Calculated properties

Formula & Space group & Theory & Formation energy [eV per atom] \\
\hline
YSc$_4$Ir$_5$ & P4/mmm & r2SCAN & -1.05 \\
TbCuSi & P63/mmc & r2SCAN & -0.74 \\
ScTiCo$_2$ & P4/mmm & r2SCAN & -0.34 \\
La$_2$SnSe & Cmcm & r2SCAN+rVV10 & -1.58 \\